Simulation summary

DFT (r2SCAN) predicts that TiIr3Ga2 (No. 123) has a bare intraband plasma frequency ħω_p of 5.47 eV, a smallest principal Drude plasma energy ħω_p of 5.24 eV, a ħω of the lowest plasmon of 20.42 eV, an absorptance averaged over the solar spectrum in the opaque limit of 45 %, a luminous transmittance of a 10 nm thick film of 24 % and a spectral width of the hyperbolic regime of 0.00 eV. r2SCAN+rVV10 gives BaGd2Te4 (Pnma) a main component Vzz of the EFG tensor at Ba of -0.77 ×10²¹ V/m², a η of the EFG at Ba of 0.93, an absolute value of eQV_zz/h at the barium nucleus of 4.42 MHz and a max. NQR freq. (Ba) of 2.51 MHz. r2SCAN+U predicts that orthorhombic LaFeO3 has a conduction-band density-of-states effective mass of 13 m₀, an effective density of states for electrons at T = 300 K of 1.2e+21 per cm³, an energy of the next same-spin conduction band above the lowest conduction band of 0.00 eV, a hole eff. mass of 1.2 m₀, a density-of-states mass md* for holes of 1.6 m₀ and an effective density of states in the valence band at 300 K of 5e+19 per cm³. r2SCAN+U gives CaCrO(AsO4) (No. 15) a calculated band gap of 2.05 eV. r2SCAN+U+rVV10 gives TlCr2Br6 (No. 162) a main component Vzz of the EFG tensor at Tl of -7.01 ×10²¹ V/m², a η of the EFG at Tl of 0.54, a main component Vzz of the EFG tensor at Cr of 5.00 ×10²¹ V/m², a η of the EFG at Cr of 0.04, an absolute value of eQV_zz/h at the chromium nucleus of 18.1 MHz and a max. NQR freq. (Cr) of 9.08 MHz. DFT (r2SCAN) gives Hf3TiN (No. 12) a main component Vzz of the EFG tensor at Ti of 4.29 ×10²¹ V/m², a η of the EFG at Ti of 0.77, an absolute value of eQV_zz/h at the titanium nucleus of 25.6 MHz, a max. NQR freq. (Ti) of 5.15 MHz, a main component Vzz of the EFG tensor at N of -0.45 ×10²¹ V/m² and a η of the EFG at N of 0.38. DFT (r2SCAN) predicts that Pd3In2S2 (No. 166) has a calculated band gap of 0.00 eV. r2SCAN+rVV10 gives Ho4RuBr5 (No. 134) an energy separation ΔE to the next valence band of 0.01 eV. DFT (r2SCAN) gives Sc5Ge2Sb2 (No. 64) an absolute value of eQV_zz/h at the antimony nucleus of 53.9 MHz and a max. NQR freq. (Sb) of 15.3 MHz. DFT (r2SCAN) gives Zr2NbGa (No. 123) an absolute value of eQV_zz/h at the niobium nucleus of 20.9 MHz, a max. NQR freq. (Nb) of 3.49 MHz, a main component Vzz of the EFG tensor at Ga of -1.38 ×10²¹ V/m², a η of the EFG at Ga of 0.05, an absolute value of eQV_zz/h at the gallium nucleus of 5.69 MHz and a max. NQR freq. (Ga) of 2.85 MHz. DFT (r2SCAN) gives Ho(SO4)(OH) (No. 14) a number of 5d electrons per holmium atom in filled states of 1.2, a Ho 5d-band center vs. VBM (occupied states) of -3.69 eV, a number of 1s electrons per hydrogen atom in filled states of 0.3, a H 1s-band center vs. VBM (occupied states) of -5.15 eV, a number of 3p electrons per sulfur atom in filled states of 1.2 and a S 3p-band center vs. VBM (occupied states) of -6.23 eV. DFT (r2SCAN) predicts that Co3Te4 (No. 12) has an elastic modulus c46 of 0.3 GPa. DFT (r2SCAN) gives TaCoIrZn (No. 216) a bare intraband plasma frequency ħω_p of 3.00 eV, a ħω of the lowest plasmon of 16.21 eV, an absorptance averaged over the solar spectrum in the opaque limit of 51 %, a luminous transmittance of a 10 nm thick film of 20 % and a mean imaginary dielectric constant ε₂ due to interband transitions at wavelengths of 800 to 2500 nm of 21. hybrid DFT (HSE06) gives LaNiO3 (I4/mcm) a calculated band gap in one spin channel of 3.67 eV. DFT (r2SCAN) gives BaMgGa2Al (I-4m2) a Ba 5d PDOS at EF (states/eV/Ba atom) of 0.48, a Ga 4s PDOS at EF (states/eV/Ga atom) of 0.022, a Ga 4p PDOS at EF (states/eV/Ga atom) of 0.42 and an Al 3p PDOS at EF (states/eV/Al atom) of 0.18. DFT (r2SCAN) predicts that LaIrGa2 (P21/m) has an optical reflectivity R at 450 nm of 48 %, an optical reflectivity R at 550 nm of 55 %, an optical reflectivity R at 633 nm of 54 % and an optical reflectivity R at 650 nm of 54 %.